Relaxed structures from a DFT study of interstitial H in amorphous In-Mg-Zn oxide (In:Mg:Zn = 3:1:2)

They can include metastable forms and reference structures, such as a clean host or a free molecule. Learned potentials proposed many of the starting structures, and made any amorphous part.

A periodic cell (HIn36Mg12O90Zn24, charge +1), relaxed in r2SCAN:
163
Lattice="12.78 0 0 0 12.78 0 0 0 12.78" pbc="T T T"
In 5.011 3.92 0.049
Zn 8.465 3.29 0.28
Zn 1.647 4.514 0.324
In 10.922 4.944 0.441
O 10.456 2.715 0.466
O 8.706 7.92 0.627
Zn 4.698 9.081 0.561
O 9.482 12.546 0.697
Mg 7.728 11.412 0.805
O 3.198 3.431 0.889
O 11.48 6.931 0.977
O 0.748 11.427 0.958
In 4.366 11.984 1.033
O 8.871 5.032 1.112
Mg 11.525 11.631 1.145
In 7.161 6.479 1.168
O 2.4 6.277 1.427
O 0.014 4.608 1.467
Mg 1.633 9.8 1.477
O 3.031 0.607 1.586
In 12.506 2.569 1.722
O 5.656 5.042 1.689
O 5.55 7.848 1.725
O 3.564 10.183 1.774
O 6.279 12.564 1.785
Zn 6.517 1.686 1.919
O 12.016 0.634 1.962
O 8.255 2.42 2.18
In 9.915 1.074 2.321
In 0.47 6.516 2.343
In 9.868 7.539 2.376
O 0.39 8.58 2.389
O 7.85 10.386 2.521
Mg 1.191 12.645 2.459
Zn 3.267 2.73 2.684
In 4.152 6.445 2.676
O 1.419 2.029 3.035
Zn 6.816 8.766 2.988
O 11.247 11.066 2.963
In 9.155 4.154 3.092
O 7.922 7.116 3.14
O 5.195 2.337 3.219
O 10.856 2.847 3.328
O 10.548 5.701 3.306
Zn 6.421 11.488 3.512
O 3.442 4.5 3.699
O 1.557 10.992 3.658
O 3.234 8.007 3.851
In 3.524 10.126 3.941
O 10.336 8.727 3.984
In 12.482 9.826 3.991
In 9.492 10.861 3.989
O 9.652 0.371 4.269
In 5.488 4.19 4.254
O 0.788 5.941 4.327
O 5.644 9.364 4.434
O 4.647 11.973 4.38
O 5.526 6.285 4.47
O 7.693 4.316 4.59
Zn 5.118 1.107 4.718
Zn 11.74 5.476 4.812
Mg 7.449 6.329 4.844
In 1.546 2.022 5.049
Zn 1.734 7.61 4.993
O 7.674 11.403 5.027
In 10.884 1.962 5.215
Zn 2.406 5.043 5.23
Mg 4.566 7.724 5.459
O 3.369 1.313 5.688
O 0.423 8.816 5.716
Zn 8.346 0.284 5.793
O 12.666 1.132 5.756
O 10.45 10.486 5.891
O 6.599 1.268 6.013
Zn 7.605 2.987 6.132
O 11.372 3.957 6.15
In 9.991 8.403 6.081
O 2.99 6.63 6.205
O 11.178 6.652 6.234
O 3.358 9.876 6.211
In 6.553 10.121 6.22
O 5.18 3.626 6.257
O 1.76 3.567 6.432
In 3.66 12.08 6.414
O 9.308 1.978 6.53
O 8.405 6.919 6.478
Zn 1.501 9.923 6.942
In 9.744 5.248 7.047
O 5.649 8.35 7.08
Mg 3.56 2.777 7.2
Mg 12.629 7.609 7.305
O 1.76 11.822 7.336
Zn 0.21 0.257 7.394
O 8.258 9.526 7.377
O 5.445 11.461 7.383
O 7.997 4.241 7.575
In 0.036 3.973 7.717
In 9.835 10.895 7.853
O 8.364 12.567 7.87
In 6.322 0.472 8.007
In 5.899 4.417 8.027
O 10.992 8.614 8.029
Zn 4.18 9.247 8.018
O 11.216 12.57 8.041
Zn 2.77 6.173 8.052
O 0.713 5.993 8.168
In 7.351 7.835 8.247
O 3.861 0.915 8.298
In 9.814 1.288 8.461
O 3.761 4.421 8.53
O 1.046 8.855 8.522
O 10.656 5.505 8.907
O 6.199 2.505 9.045
O 11.253 2.738 9.037
O 6.364 6.102 9.146
O 3.481 7.675 9.147
O 0.761 0.792 9.235
Mg 10.452 7.369 9.415
Zn 12.207 9.447 9.449
In 2.455 12.311 9.38
O 1.014 3.742 9.598
O 3.757 10.538 9.552
O 10.692 10.695 9.811
Mg 12.075 12.17 9.802
Zn 4.575 1.544 9.965
O 8.662 7.43 9.976
O 6.331 8.962 10.01
Zn 10.136 4.02 10.085
O 6.068 0.151 10.189
In 0.105 5.75 10.218
Mg 2.847 4.23 10.28
In 2.267 9.143 10.327
O 0.843 10.896 10.277
O 9.179 1.16 10.495
H 5.054 4.747 10.45
Mg 7.764 5.728 10.526
In 5.067 7.237 10.497
In 5.733 10.896 10.55
In 12.707 2.251 10.606
O 11.975 7.683 10.617
In 7.34 2.011 10.734
O 8.413 3.946 11.012
O 3.82 2.699 11.201
O 4.563 5.184 11.16
O 11.582 4.546 11.332
O 11.974 0.392 11.476
O 1.815 5.611 11.454
Zn 9.805 10.896 11.471
O 2.771 12.637 11.493
In 7.888 8.555 11.604
O 7.955 10.635 11.718
O 3.835 8.283 11.802
O 6.722 6.745 11.872
Zn 0.946 11.861 11.966
Zn 10.265 1.033 12.135
O 1.349 8.814 12.354
O 0.813 2.601 12.531
Zn 2.43 7.159 12.507
In 2.638 1.626 12.578
In 12.079 8.517 12.559
O 5.456 10.744 12.59
O 6.584 2.509 12.68
O 11.021 10.192 12.718

A periodic cell (HIn36Mg12O90Zn24, charge +1), relaxed in HSE06:
163
Lattice="12.78 0 0 0 12.78 0 0 0 12.78" pbc="T T T"
In 5.011 3.932 0.021
Zn 8.477 3.298 0.271
Zn 1.643 4.501 0.308
O 10.482 2.73 0.47
In 10.931 4.963 0.476
Zn 4.691 9.086 0.548
O 8.727 7.886 0.624
O 9.524 12.549 0.728
O 3.208 3.429 0.869
O 0.761 11.419 0.948
Mg 7.803 11.414 0.857
O 11.511 6.945 1.017
O 8.881 5.027 1.119
In 4.41 11.975 1.115
In 7.169 6.484 1.163
Mg 11.544 11.617 1.177
O 2.423 6.282 1.418
Mg 1.651 9.786 1.413
O 3.044 0.592 1.541
O 0.025 4.602 1.474
O 5.65 5.069 1.637
In 12.522 2.564 1.706
O 5.563 7.862 1.716
O 3.565 10.181 1.789
O 6.316 12.554 1.81
Zn 6.53 1.692 1.925
O 12.041 0.639 1.962
O 8.281 2.404 2.164
In 9.944 1.072 2.341
In 0.515 6.521 2.332
In 9.864 7.529 2.394
O 0.469 8.58 2.408
Mg 1.224 12.636 2.439
O 7.887 10.379 2.554
Zn 3.278 2.777 2.678
In 4.18 6.452 2.666
O 1.445 2.04 3.036
Zn 6.826 8.76 2.995
O 11.268 11.07 3.002
In 9.152 4.134 3.083
O 7.921 7.11 3.136
O 5.207 2.354 3.229
O 10.856 2.841 3.34
O 10.518 5.686 3.314
Zn 6.44 11.464 3.545
O 3.467 4.529 3.695
O 1.58 11.028 3.695
O 3.264 8 3.858
In 3.522 10.116 3.943
O 10.348 8.723 3.984
In 12.538 9.829 3.962
In 9.515 10.853 4.018
O 9.661 0.377 4.28
In 5.486 4.194 4.289
O 0.786 5.944 4.311
O 5.659 9.387 4.438
O 4.64 11.974 4.361
O 5.548 6.282 4.469
O 7.69 4.301 4.571
Zn 5.117 1.11 4.724
Zn 11.737 5.48 4.803
Mg 7.47 6.317 4.84
In 1.545 1.996 5.046
Zn 1.745 7.605 4.987
O 7.69 11.394 5.053
In 10.875 1.976 5.227
Zn 2.4 5.04 5.221
Mg 4.58 7.712 5.455
O 3.361 1.302 5.686
O 0.423 8.814 5.698
Zn 8.351 0.284 5.806
O 12.654 1.163 5.761
O 10.401 10.469 5.929
O 6.603 1.276 6.021
Zn 7.627 2.985 6.132
In 10.013 8.397 6.08
O 11.369 3.965 6.17
O 2.992 6.623 6.204
O 11.182 6.647 6.233
O 3.355 9.88 6.205
In 6.55 10.125 6.235
O 5.16 3.634 6.272
O 1.753 3.555 6.413
In 3.648 12.074 6.394
O 8.42 6.943 6.47
O 9.323 1.975 6.555
Zn 1.495 9.917 6.931
In 9.745 5.266 7.056
O 5.649 8.354 7.077
Mg 3.55 2.77 7.202
Mg 12.625 7.603 7.31
O 1.751 11.819 7.308
Zn 0.168 0.216 7.364
O 8.217 9.54 7.425
O 5.432 11.488 7.351
O 7.978 4.279 7.535
In 0.043 3.975 7.707
In 9.788 10.891 7.876
O 8.354 12.582 7.89
In 6.319 0.47 8.005
In 5.898 4.406 8.034
O 10.987 8.592 8.032
Zn 4.164 9.234 8.007
O 11.183 12.55 8.043
Zn 2.773 6.177 8.053
O 0.702 5.983 8.181
In 7.343 7.836 8.248
O 3.829 0.922 8.299
In 9.815 1.279 8.486
O 3.763 4.418 8.542
O 1.045 8.848 8.512
O 10.625 5.505 8.911
O 6.209 2.494 9.041
O 11.239 2.729 9.072
O 6.354 6.107 9.138
O 0.723 0.77 9.196
O 3.48 7.679 9.153
In 2.42 12.314 9.344
Mg 10.434 7.363 9.419
Zn 12.195 9.435 9.442
O 3.726 10.544 9.535
O 0.994 3.73 9.588
O 10.666 10.683 9.812
Mg 12.055 12.15 9.791
Zn 4.566 1.535 9.956
O 8.643 7.442 9.977
O 6.315 8.983 10.032
Zn 10.141 4.026 10.116
O 6.053 0.135 10.171
In 0.089 5.748 10.218
Mg 2.828 4.219 10.274
In 2.255 9.149 10.313
O 0.82 10.879 10.267
H 4.994 4.764 10.412
O 9.161 1.178 10.514
Mg 7.748 5.739 10.524
In 5.068 7.251 10.495
In 5.669 10.9 10.549
In 12.729 2.209 10.575
O 11.96 7.679 10.613
In 7.328 2.02 10.734
O 8.39 3.955 11.007
O 3.831 2.71 11.194
O 4.56 5.201 11.152
O 11.548 4.631 11.357
O 1.798 5.596 11.439
O 2.692 12.7 11.416
O 11.969 0.384 11.455
Zn 9.819 10.863 11.497
In 7.88 8.552 11.616
O 3.825 8.283 11.791
O 7.976 10.603 11.801
O 6.718 6.761 11.87
Zn 0.918 11.893 11.95
Zn 10.276 1.039 12.147
O 1.335 8.787 12.327
O 0.818 2.588 12.505
Zn 2.433 7.139 12.481
In 12.072 8.497 12.544
In 2.654 1.632 12.563
O 5.385 10.769 12.567
O 6.578 2.519 12.672
O 11.05 10.179 12.742

A periodic cell (HIn36Mg12O90Zn24, charge -1), relaxed in r2SCAN:
163
Lattice="12.78 0 0 0 12.78 0 0 0 12.78" pbc="T T T"
H 4.741 0.903 0.075
Zn 8.479 3.324 0.277
Zn 1.657 4.46 0.258
In 10.946 4.94 0.44
O 10.451 2.688 0.473
Zn 4.727 9.177 0.6
O 8.694 7.93 0.659
O 9.49 12.536 0.695
Mg 7.662 11.405 0.823
O 3.247 3.478 0.887
O 0.623 11.234 0.898
O 11.495 6.94 0.974
O 8.91 5.05 1.121
Mg 11.434 11.573 1.125
In 4.401 12.168 1.143
In 7.174 6.481 1.196
Mg 1.69 9.683 1.314
O 0.028 4.607 1.421
O 2.467 6.317 1.408
O 2.728 0.513 1.714
In 12.576 2.546 1.703
O 5.691 5.054 1.737
O 5.575 7.892 1.729
O 3.546 10.28 1.766
O 12.052 0.609 1.948
Zn 6.465 1.765 1.858
O 6.355 12.608 1.954
O 8.241 2.439 2.19
In 9.918 1.104 2.292
In 0.539 6.495 2.285
In 9.893 7.535 2.373
O 0.468 8.558 2.38
Mg 1.073 12.426 2.407
O 7.903 10.378 2.542
Zn 3.252 2.915 2.708
In 4.19 6.484 2.675
Zn 6.848 8.778 3.002
O 11.277 11.073 2.975
O 1.391 2.467 3.11
In 9.156 4.154 3.1
O 5.165 2.389 3.227
O 7.954 7.132 3.17
O 10.86 2.844 3.311
O 10.546 5.696 3.321
Zn 6.449 11.488 3.569
O 3.495 4.625 3.738
O 1.522 10.999 3.771
O 3.26 8.046 3.85
In 3.502 10.162 3.921
O 10.399 8.718 3.98
In 12.502 9.777 3.957
In 9.514 10.88 3.99
O 9.65 0.381 4.249
In 5.52 4.241 4.268
O 0.794 5.956 4.298
O 5.665 9.415 4.427
O 4.629 11.987 4.399
O 5.564 6.343 4.508
O 7.717 4.341 4.621
Zn 5.108 1.126 4.687
Zn 11.762 5.475 4.803
Mg 7.476 6.354 4.875
In 1.549 1.983 5.034
Zn 1.742 7.619 4.957
O 7.703 11.402 5.066
In 10.877 1.977 5.202
Zn 2.378 5.052 5.242
Mg 4.558 7.764 5.473
O 12.651 1.092 5.698
O 3.375 1.327 5.696
O 0.42 8.794 5.711
Zn 8.333 0.321 5.778
O 10.423 10.482 5.898
O 6.577 1.259 6.012
In 10.013 8.4 6.079
Zn 7.533 3.013 6.184
O 11.392 3.95 6.153
O 11.183 6.637 6.234
O 2.976 6.655 6.2
O 3.376 9.867 6.217
In 6.553 10.131 6.238
O 5.25 3.643 6.286
O 1.768 3.553 6.418
In 3.658 12.084 6.409
O 9.291 2.007 6.516
O 8.426 6.944 6.505
Zn 1.52 9.901 6.923
In 9.749 5.238 7.055
O 5.646 8.37 7.093
Mg 3.57 2.798 7.198
Zn 0.18 0.229 7.344
Mg 12.64 7.605 7.299
O 1.751 11.812 7.312
O 8.238 9.544 7.419
O 5.433 11.463 7.385
O 7.997 4.258 7.618
In 0.073 3.947 7.715
In 9.799 10.918 7.848
O 8.347 12.596 7.869
In 6.296 0.472 8.025
O 11.006 8.619 8.013
O 11.182 12.58 8.009
In 5.863 4.429 8.126
O 0.705 5.987 8.147
Zn 2.763 6.216 8.053
Zn 4.196 9.27 8.064
O 3.86 0.924 8.303
In 7.332 7.86 8.283
In 9.798 1.315 8.456
O 3.736 4.461 8.489
O 1.06 8.845 8.505
O 10.656 5.517 8.921
O 6.203 2.488 9.037
O 11.271 2.729 9.036
O 0.714 0.79 9.165
O 6.379 6.136 9.155
O 3.488 7.691 9.168
Mg 10.436 7.392 9.394
Zn 12.22 9.457 9.436
In 2.417 12.32 9.358
O 1.048 3.748 9.588
O 3.751 10.572 9.58
O 10.674 10.708 9.791
Mg 12.057 12.179 9.77
Zn 4.548 1.547 9.998
O 8.663 7.447 9.988
Zn 10.144 3.995 10.075
O 6.31 8.959 10.058
O 6.049 0.145 10.198
In 0.044 5.744 10.185
Mg 2.938 4.353 10.311
In 2.27 9.15 10.342
O 0.786 10.872 10.274
O 9.147 1.17 10.488
Mg 7.773 5.724 10.517
In 0.012 2.241 10.609
In 5.058 7.173 10.556
O 11.943 7.695 10.59
In 5.718 10.896 10.657
In 7.307 2.033 10.756
O 8.432 3.952 10.987
O 3.821 2.775 11.165
O 11.571 4.508 11.33
O 11.959 0.394 11.449
O 4.273 5.449 11.4
Zn 9.788 10.874 11.445
O 2.568 12.732 11.411
O 1.665 5.622 11.462
In 7.878 8.545 11.629
O 7.947 10.631 11.72
O 3.886 8.416 11.809
O 6.77 6.702 11.897
Zn 0.88 11.936 11.979
Zn 10.253 1.036 12.111
O 1.375 8.694 12.305
Zn 2.643 7.026 12.399
O 0.89 2.547 12.537
In 12.106 8.516 12.528
In 2.806 1.61 12.663
O 6.617 2.647 12.681
In 5.005 4.083 12.722
O 10.909 10.097 12.737
O 5.555 10.829 12.723

A periodic cell (HIn36Mg12O90Zn24, charge -1), relaxed in HSE06:
163
Lattice="12.78 0 0 0 12.78 0 0 0 12.78" pbc="T T T"
H 4.747 0.892 0.047
Zn 1.643 4.439 0.233
Zn 8.479 3.33 0.277
O 10.464 2.702 0.479
In 10.947 4.948 0.475
Zn 4.716 9.175 0.588
O 8.71 7.902 0.657
O 9.516 12.541 0.718
Mg 7.705 11.404 0.848
O 3.244 3.471 0.871
O 0.631 11.238 0.895
O 11.513 6.942 1.007
O 8.912 5.043 1.134
In 4.411 12.163 1.118
In 7.176 6.485 1.191
Mg 11.445 11.564 1.151
Mg 1.694 9.689 1.303
O 0.035 4.599 1.429
O 2.484 6.325 1.413
O 2.738 0.496 1.675
In 12.594 2.54 1.701
O 5.68 5.079 1.696
O 5.584 7.901 1.723
O 3.549 10.285 1.763
Zn 6.472 1.754 1.873
O 6.35 12.589 1.949
O 12.066 0.616 1.955
O 8.256 2.422 2.182
In 9.939 1.103 2.307
In 0.569 6.493 2.278
In 9.886 7.52 2.387
O 0.51 8.55 2.387
Mg 1.1 12.423 2.393
O 7.927 10.38 2.558
Zn 3.263 2.947 2.7
In 4.211 6.493 2.67
Zn 6.856 8.78 3
O 11.282 11.075 3.003
O 1.411 2.448 3.113
In 9.146 4.136 3.098
O 5.176 2.406 3.244
O 7.949 7.131 3.167
O 10.852 2.839 3.328
O 10.516 5.681 3.332
Zn 6.443 11.475 3.578
O 3.51 4.643 3.739
O 1.532 10.997 3.761
O 3.283 8.052 3.851
In 12.524 9.769 3.928
In 3.506 10.167 3.913
O 10.412 8.712 3.975
In 9.519 10.879 4.006
O 9.659 0.387 4.259
In 5.511 4.247 4.304
O 0.79 5.963 4.284
O 5.679 9.445 4.422
O 4.613 11.994 4.41
O 5.574 6.343 4.51
O 7.706 4.333 4.605
Zn 5.097 1.136 4.706
Zn 11.756 5.477 4.797
Mg 7.487 6.349 4.871
Zn 1.75 7.625 4.946
In 1.544 1.993 5.04
O 7.703 11.405 5.072
In 10.87 1.985 5.216
Zn 2.374 5.061 5.237
Mg 4.564 7.766 5.467
O 12.648 1.131 5.714
O 3.356 1.326 5.705
O 0.415 8.799 5.696
Zn 8.334 0.321 5.79
O 10.37 10.463 5.921
O 6.581 1.27 6.027
In 10.036 8.392 6.072
Zn 7.551 3.014 6.188
O 11.386 3.958 6.174
O 11.188 6.634 6.234
O 2.973 6.662 6.197
O 3.375 9.873 6.212
In 6.55 10.142 6.245
O 5.234 3.648 6.3
O 1.756 3.561 6.414
In 3.652 12.083 6.405
O 9.306 2.004 6.542
O 8.441 6.971 6.493
Zn 1.517 9.898 6.912
In 9.747 5.257 7.061
O 5.649 8.378 7.083
Mg 3.561 2.795 7.204
Zn 0.16 0.2 7.326
Mg 12.638 7.603 7.303
O 1.75 11.809 7.3
O 5.428 11.486 7.365
O 8.195 9.569 7.466
O 7.979 4.297 7.584
In 0.068 3.964 7.717
In 9.766 10.914 7.864
O 8.348 12.607 7.883
In 6.301 0.471 8.027
Zn 2.764 6.219 8.05
O 11.001 8.601 8.014
O 11.167 12.562 8.01
In 5.859 4.425 8.133
Zn 4.185 9.257 8.053
O 0.696 5.987 8.165
O 3.84 0.922 8.312
In 7.325 7.867 8.284
In 9.809 1.303 8.476
O 3.734 4.459 8.486
O 1.06 8.845 8.5
O 10.642 5.514 8.913
O 6.208 2.485 9.039
O 0.703 0.767 9.146
O 11.265 2.718 9.07
O 6.374 6.143 9.144
O 3.486 7.694 9.172
In 2.405 12.315 9.342
Mg 10.43 7.38 9.397
Zn 12.212 9.444 9.434
O 1.027 3.744 9.586
O 3.734 10.57 9.574
O 10.661 10.7 9.787
Mg 12.05 12.162 9.762
Zn 4.55 1.527 10.003
O 8.656 7.455 9.987
Zn 10.156 4.007 10.101
O 6.301 8.964 10.07
O 6.049 0.127 10.179
In 0.049 5.746 10.196
Mg 2.949 4.343 10.304
In 2.266 9.15 10.332
O 0.782 10.861 10.266
O 9.136 1.192 10.499
Mg 7.76 5.736 10.513
In 0.036 2.201 10.58
In 5.054 7.173 10.555
O 11.938 7.692 10.592
In 5.692 10.892 10.641
In 7.309 2.058 10.751
O 8.419 3.967 10.979
O 3.815 2.764 11.161
O 11.953 0.39 11.428
O 11.54 4.602 11.355
O 4.307 5.425 11.362
O 1.679 5.612 11.449
O 2.54 12.757 11.379
Zn 9.807 10.842 11.462
In 7.875 8.537 11.635
O 3.871 8.399 11.801
O 7.971 10.599 11.77
O 6.769 6.718 11.895
Zn 0.867 11.935 11.967
Zn 10.262 1.043 12.12
O 1.362 8.691 12.291
Zn 2.623 7.027 12.401
O 0.882 2.536 12.519
In 12.102 8.492 12.527
In 2.804 1.606 12.651
O 6.613 2.654 12.668
In 4.998 4.081 12.712
O 5.524 10.824 12.688
O 10.947 10.091 12.75

A periodic cell (HIn36Mg12O90Zn24, charge +1), relaxed in r2SCAN:
163
Lattice="12.78 0 0 0 12.78 0 0 0 12.78" pbc="T T T"
Zn 8.438 3.319 0.273
Zn 1.652 4.535 0.388
In 10.924 4.941 0.446
O 10.43 2.702 0.477
O 8.686 7.931 0.629
Zn 4.69 9.094 0.566
O 9.46 12.547 0.672
Mg 7.677 11.427 0.768
O 3.234 3.459 0.861
O 11.477 6.938 0.99
O 0.755 11.438 0.978
In 4.346 12.003 1.005
O 8.879 5.049 1.112
Mg 11.533 11.645 1.148
In 7.147 6.479 1.178
O 2.398 6.29 1.435
O 12.776 4.614 1.499
Mg 1.63 9.792 1.464
O 3.033 0.631 1.609
In 12.507 2.569 1.73
O 5.635 5.053 1.654
O 5.544 7.863 1.726
O 3.554 10.205 1.77
O 6.258 12.617 1.759
Zn 6.463 1.756 1.86
O 12.007 0.64 1.983
O 8.223 2.448 2.171
In 9.885 1.101 2.28
In 0.474 6.532 2.35
In 9.853 7.539 2.374
O 0.406 8.592 2.433
O 7.825 10.411 2.492
Mg 1.202 12.656 2.478
Zn 3.296 2.753 2.651
In 4.164 6.434 2.671
O 1.428 2.06 3.041
Zn 6.811 8.786 2.975
O 11.257 11.051 2.953
In 9.145 4.162 3.088
O 7.907 7.123 3.141
O 5.202 2.354 3.248
O 10.847 2.861 3.316
O 10.521 5.713 3.333
Zn 6.43 11.532 3.474
O 3.439 4.496 3.726
O 1.57 11.026 3.7
O 3.245 8.009 3.848
In 3.534 10.131 3.937
O 10.287 8.739 3.979
In 12.497 9.859 4.016
In 9.491 10.865 3.956
O 9.662 0.366 4.224
In 5.475 4.183 4.311
O 0.8 5.945 4.335
O 5.641 9.35 4.434
O 4.672 11.97 4.382
O 5.525 6.275 4.488
O 7.69 4.315 4.609
Zn 5.156 1.089 4.709
Zn 11.752 5.482 4.803
Mg 7.451 6.337 4.845
In 1.606 2.069 5.048
Zn 1.731 7.631 4.973
O 7.674 11.412 5.001
In 10.944 1.93 5.167
Zn 2.424 5.066 5.259
Mg 4.569 7.733 5.462
O 3.41 1.316 5.691
O 0.434 8.836 5.728
Zn 8.379 0.26 5.78
O 12.732 1.176 5.777
O 10.454 10.503 5.872
O 6.636 1.302 6.012
Zn 7.752 2.948 6.065
O 11.413 3.963 6.14
In 9.959 8.418 6.069
O 2.979 6.662 6.218
O 11.184 6.686 6.213
O 3.366 9.89 6.218
In 6.556 10.131 6.196
O 5.138 3.686 6.336
In 3.665 12.081 6.415
O 9.386 1.912 6.489
O 1.835 3.574 6.489
O 8.401 6.891 6.496
In 9.81 5.275 7.046
Zn 1.519 9.933 6.963
O 5.651 8.374 7.076
Mg 3.607 2.721 7.219
Mg 12.604 7.645 7.297
Zn 0.239 0.279 7.413
O 8.266 9.524 7.354
O 5.462 11.476 7.373
O 1.779 11.833 7.365
O 8.162 4.131 7.583
In 0.065 3.958 7.711
In 9.866 10.886 7.849
O 8.386 12.56 7.863
In 6.352 0.472 8.004
In 6.115 4.374 7.993
O 10.974 8.648 8.021
Zn 4.216 9.287 8.04
O 11.248 12.569 8.044
Zn 2.645 6.37 8.068
O 0.673 6.015 8.162
O 3.874 0.931 8.306
In 7.332 7.854 8.256
In 9.836 1.283 8.452
O 1.045 8.857 8.537
O 3.751 4.55 8.63
O 10.675 5.543 8.934
O 6.213 2.495 9.025
O 11.254 2.749 9.022
O 6.39 6.082 9.089
O 3.49 7.732 9.16
O 0.777 0.816 9.264
H 4.291 4.849 9.411
Mg 10.418 7.415 9.412
In 2.472 12.336 9.409
Zn 12.213 9.457 9.466
O 0.988 3.769 9.607
O 3.776 10.575 9.564
O 10.703 10.706 9.82
Mg 12.09 12.18 9.815
Zn 4.592 1.542 9.985
O 8.636 7.43 9.98
O 6.296 8.929 10.023
Zn 10.111 4.017 10.06
O 6.078 0.155 10.191
In 0.01 5.759 10.207
O 0.862 10.914 10.293
Mg 2.73 4.264 10.438
In 2.287 9.176 10.354
O 9.174 1.177 10.477
Mg 7.73 5.723 10.529
In 5.034 7.154 10.536
In 12.688 2.275 10.628
O 11.932 7.709 10.619
In 5.752 10.888 10.563
In 7.335 2.022 10.745
O 8.401 3.951 10.996
O 4.397 5.245 11.089
O 3.745 2.685 11.156
O 11.545 4.501 11.335
O 11.972 0.405 11.485
O 1.655 5.645 11.515
Zn 9.803 10.895 11.481
O 2.802 12.62 11.543
In 7.857 8.545 11.607
O 7.946 10.631 11.682
O 3.824 8.322 11.803
O 6.713 6.716 11.882
Zn 0.96 11.869 11.987
Zn 10.249 1.036 12.118
O 1.337 8.819 12.37
O 0.813 2.612 12.548
Zn 2.443 7.15 12.489
In 2.647 1.645 12.595
In 12.071 8.52 12.562
O 5.492 10.756 12.613
O 6.541 2.575 12.655
In 4.986 4.075 12.666
O 11.03 10.206 12.721

A periodic cell (HIn36Mg12O90Zn24, charge +1), relaxed in HSE06:
163
Lattice="12.78 0 0 0 12.78 0 0 0 12.78" pbc="T T T"
Zn 8.452 3.328 0.263
Zn 1.643 4.525 0.369
O 10.459 2.714 0.481
In 10.932 4.964 0.48
O 8.704 7.898 0.624
Zn 4.684 9.101 0.556
O 9.499 12.549 0.7
O 3.234 3.458 0.842
Mg 7.743 11.432 0.817
O 11.505 6.958 1.033
O 0.766 11.423 0.967
O 8.89 5.045 1.117
In 4.399 11.995 1.112
In 7.15 6.481 1.169
Mg 11.548 11.625 1.181
O 2.417 6.295 1.426
Mg 1.647 9.77 1.392
O 0.003 4.61 1.505
O 3.04 0.613 1.559
O 5.627 5.079 1.608
In 12.519 2.563 1.708
O 5.554 7.875 1.717
O 3.552 10.201 1.787
O 6.301 12.615 1.791
Zn 6.478 1.77 1.87
O 12.031 0.642 1.979
O 8.252 2.437 2.154
In 9.913 1.099 2.296
In 0.513 6.542 2.339
In 9.841 7.53 2.392
Mg 1.236 12.648 2.449
O 0.497 8.596 2.466
O 7.855 10.403 2.52
Zn 3.303 2.814 2.65
In 4.188 6.442 2.663
O 1.454 2.075 3.035
Zn 6.822 8.774 2.983
O 11.282 11.044 2.993
In 9.142 4.146 3.08
O 7.897 7.104 3.13
O 5.209 2.377 3.257
O 10.848 2.854 3.326
O 10.493 5.701 3.341
Zn 6.456 11.502 3.51
O 3.465 4.53 3.726
O 1.605 11.081 3.749
O 3.276 8.001 3.856
In 3.536 10.116 3.939
O 10.25 8.735 3.986
In 12.578 9.885 3.994
In 9.515 10.851 3.988
O 9.67 0.369 4.231
In 5.473 4.189 4.35
O 0.794 5.948 4.318
O 5.659 9.37 4.44
O 4.667 11.97 4.351
O 5.545 6.272 4.494
O 7.688 4.299 4.591
Zn 5.156 1.09 4.705
Zn 11.746 5.487 4.797
Mg 7.471 6.325 4.842
In 1.595 2.029 5.038
Zn 1.739 7.625 4.963
O 7.695 11.398 5.029
In 10.928 1.942 5.177
Zn 2.411 5.061 5.253
Mg 4.58 7.723 5.463
O 3.399 1.297 5.677
O 0.436 8.839 5.708
Zn 8.383 0.26 5.793
O 12.711 1.187 5.769
O 10.416 10.49 5.912
O 6.636 1.302 6.017
Zn 7.759 2.946 6.07
In 9.972 8.415 6.073
O 11.412 3.97 6.163
O 2.974 6.657 6.215
O 11.184 6.684 6.213
O 3.368 9.89 6.21
In 6.558 10.131 6.212
O 5.128 3.686 6.358
In 3.655 12.068 6.384
O 9.395 1.912 6.514
O 1.825 3.551 6.463
O 8.413 6.909 6.492
Zn 1.518 9.922 6.955
In 9.809 5.288 7.056
O 5.652 8.377 7.079
Mg 3.599 2.696 7.197
Mg 12.598 7.641 7.298
O 5.448 11.499 7.336
O 1.773 11.829 7.333
Zn 0.197 0.233 7.377
O 8.236 9.53 7.394
O 8.136 4.169 7.547
In 0.075 3.964 7.702
In 9.823 10.882 7.87
O 8.375 12.574 7.882
In 6.348 0.467 8.002
In 6.108 4.365 8.012
O 10.971 8.629 8.026
Zn 4.209 9.283 8.036
O 11.214 12.549 8.046
Zn 2.647 6.378 8.067
O 0.664 6.007 8.172
O 3.847 0.94 8.302
In 7.325 7.852 8.259
In 9.836 1.275 8.475
O 1.045 8.848 8.526
O 3.745 4.576 8.641
O 10.651 5.541 8.934
O 6.221 2.484 9.025
O 11.242 2.739 9.059
O 6.384 6.085 9.087
O 0.74 0.792 9.216
O 3.488 7.741 9.168
H 4.277 4.886 9.415
Mg 10.404 7.406 9.413
In 2.438 12.337 9.368
Zn 12.203 9.445 9.458
O 0.976 3.757 9.596
O 3.75 10.583 9.554
O 10.675 10.696 9.822
Mg 12.07 12.16 9.801
Zn 4.579 1.53 9.975
O 8.623 7.444 9.982
O 6.284 8.95 10.044
Zn 10.118 4.023 10.092
O 6.064 0.139 10.173
In 0 5.756 10.206
In 2.276 9.184 10.341
O 0.834 10.891 10.281
Mg 2.729 4.26 10.428
O 9.158 1.193 10.496
Mg 7.722 5.735 10.528
In 5.032 7.168 10.538
In 12.717 2.232 10.59
O 11.918 7.703 10.614
In 5.702 10.893 10.575
In 7.324 2.03 10.746
O 8.381 3.96 10.991
O 4.391 5.266 11.092
O 3.765 2.697 11.152
O 11.512 4.589 11.361
O 11.972 0.396 11.462
O 1.647 5.63 11.496
Zn 9.811 10.872 11.504
O 2.709 12.689 11.453
In 7.852 8.543 11.618
O 3.812 8.328 11.795
O 7.957 10.605 11.755
O 6.71 6.733 11.878
Zn 0.926 11.905 11.969
Zn 10.265 1.043 12.129
O 1.319 8.786 12.344
O 0.816 2.599 12.519
Zn 2.448 7.128 12.463
In 12.056 8.501 12.541
In 2.661 1.65 12.576
O 6.537 2.584 12.647
In 4.98 4.081 12.648
O 5.43 10.786 12.604
O 11.047 10.191 12.745
